First-principles data

formula, system, functional, remark, result
α-cristobalite SiO₂(101) with 4.9 NH₂ per 100 Å², "etch step (*O)3SiF + HCl(g) → (*O)2SiClF + *OH (HCl breaking the Si-O back bond), simulation cell of 1.63 nm²", HSE06-D3(BJ)//r2SCAN+rVV10, "the surface is metastable, as it has a lower form", "calculated band gap of the thin slab before the reaction step, including surface states 5.93 eV; vacuum-aligned HOMO level of the starting slab -6.62 eV; pre-reaction lowest unoccupied energy level of the slab with respect to vacuum -0.69 eV; calculated Eg of the thin slab at the TS, surface states included 6.17 eV; calculated energy gap Eg of the thin slab with its surface states after reaction, before product desorption 6.01 eV"
fluorine-terminated silicon (111) with one Si-F bond per top-layer atom, "etch step (*Si)2SiF2 + Br2(g) → (*Si)SiBrF2 + *SiBr (Br2 breaking the Si-Si back bond; once the site has reacted with 1 F2), simulation cell of 1.15 nm²", HSE06-D3(BJ)//r2SCAN+rVV10, "an adsorbed atom starts beneath the surface; its k-points omit Γ, so the gap may be too wide", "calculated band gap of the thin slab before the reaction step, including surface states 1.90 eV; vacuum-aligned HOMO level of the starting slab -7.36 eV; pre-reaction lowest unoccupied energy level of the slab with respect to vacuum -5.45 eV"